transition-state theory on HSE06-D3(BJ)//r²SCAN+rVV10 (no better than guessing on published processes) predicts that the initial uptake of MoO2Cl2 after the inhibitor (dimethylamino)trimethylsilane (100 Pa; a full layer wherever it stays) on (100)-oriented Si substrate (2×1, every dimer atom bonded to one Cl) relative to an amorphous HfO2 substrate (6.7 OH/nm²) (precursor at 10 Pa) (remark: r2SCAN+rVV10 missed its lab check on sticking probabilities; first steps on ideal surfaces, not a film's selectivity; one patch of a glass that a learned potential made; the limits are for a further step that takes 1 s or no time; this approach missed its lab check on selectivity) has a decadic logarithm of the rate of uptake on Cl-terminated Si normalised to that on HfO2 (lower bound, 250 °C) of -13.6 and a log10 uptake rate ratio (Cl-terminated Si/HfO2, 250 °C, upper bound) of -7.3.